Experiment gives Cu2 O1 (Pn-3m) an ionisation energy of 5.15 eV (photoemission threshold). At the HSE12s level, Cu2 O1(1 1 0) (space group Cmcm) (13.1 Å thick layer) shows an ionization energy of 6.39 eV.